Calculated properties

When Hf6RhSb2 (P-62m, #189) is calculated with r²SCAN, the total e–ph coupling constant is 0.38, the proportion of the total e-ph coupling strength λ carried by the three lowest-lying branches is 29 %, the superconducting T_c is 0.15 K, the superconducting critical temperature T_c (anisotropic calculation) is 0.17 K, the critical temperature T_c estimated with McMillan's equation is 0.17 K and the Allen-Dynes superconducting critical temperature is 0.18 K.
We ran r²SCAN on TiRhAs (F-43m, #216) and found that its one-dimensional rms displacement of Ti atoms at 0 K is 0.040 angstrom, its one-dimensional rms displacement of Rh atoms at 0 K is 0.033 angstrom and its one-dimensional rms displacement of As atoms at 0 K is 0.037 angstrom.
When Na2CuF4 (P21/c) is calculated with r2SCAN and HSE06, the ν of the strongest IR band is 431 cm^-1, the intensity of the strongest IR band is 225 km/mol, the sum of IR intensities is 1105 km/mol and the ω_LO,max is 546 cm^-1.
We ran r²SCAN on Pb3Mg3(TeO6)(PO4)2 (P321, #150) and found that its optical permittivity ε_opt is 3.42, its refractive index n is 1.85, its refractive index anisotropy (Δn) is 0.046, its normal-incidence reflectivity from ε_∞ is 0.089, its electronic polarizability is 34.2 Å³ per formula unit and its ω_LO,max is 1102 cm^-1.
We ran r²SCAN on KBPO4F (Cc, #9) (temp. 300 K) and found that its median speed of heat-carrying phonons along the highest-κ direction is 2.4 km/s and its median relaxation time of heat-carrying phonons along the highest-κ direction is 1.5 ps.
When Cs3AuSi4 (Pmmn) (at 300 K) is calculated with r²SCAN, the ω at 50% κ_ph accumulation (100 nm grains) is 30 cm^-1 and the ω at 90% κ_ph accumulation (100 nm grains) is 94 cm^-1.
When Nd2O2Te (I4/mmm, #139) (temp. 600 K) is calculated with r²SCAN, the cubic anharmonic force as a percentage of the harmonic force at classical thermal displacements is 22, the four-phonon scattering as a percentage of all scattering of heat-carrying phonons is 22 and the percentage contribution of tunneling to thermal conductivity is 5.
We ran r2SCAN + SOC on LaS2 (Pnma) (remark: The undoped crystal's own electrons and holes change the coefficient by 10 μV/K or more up to 10¹⁸ per cm³ at 900 K, and the second set's often at heavier doping and lower temperature too. Those values hang on the gap, and on giving electrons and holes the same relaxation time. r2SCAN usually makes a gap too narrow. HSE06 gives these bands a gap of 1.30 eV) and found that its undoped thermopower S at 600 K with relaxation time inversely proportional to the DOS is -721 μV K⁻¹ and its undoped thermopower S at 900 K with relaxation time inversely proportional to the DOS is -488 μV K⁻¹.
When MnV2TeO7 (P-1, #2) is calculated with r2SCAN+U, the one-dimensional rms displacement of Mn atoms at 0 K is 0.044 angstrom, the one-dimensional rms displacement of V atoms at 0 K is 0.038 angstrom, the one-dimensional rms displacement of Te atoms at 0 K is 0.034 angstrom and the one-dimensional rms displacement of O atoms at 0 K is 0.059 angstrom.
We ran r2SCAN+rVV10 on Cs3Sb2Br9 (P-3m1) and found that its one-dimensional rms displacement of Cs atoms at 298 K is 0.202 angstrom, its one-dimensional rms displacement of Sb atoms at 298 K is 0.134 angstrom and its one-dimensional rms displacement of Br atoms at 298 K is 0.198 angstrom.
When ordered Ba0.25Sr0.5Ca0.25Se (P2/m, #10) is calculated with r2SCAN+rVV10, the constant-volume specific heat capacity at 298 K is 0.290 J g⁻¹ K⁻¹.
When NiHfF6 (R-3, #148) is calculated with r2SCAN+U, the enthalpy of formation is -3.41 eV atom⁻¹.